DFT results

With RPBE, we obtain for rhombohedral Ag₅Ge₂ [#166] (+1% biaxial strain in the (10-10) plane, other dimensions held) a density of states within about 0.2 eV of the Fermi energy of 0.315 states/eV per atom.
Calculations on tetragonal Ni₃Co₄Mn [#115] (-0.8% biaxial strain in the (100) plane) with PET-OMat-S (machine-learned potential) yield an energy relative to the unstrained structure of 0.862 meV atom⁻¹ and an average in-plane stress (σxx + σyy)/2 (tensile > 0) of -1.636 GPa.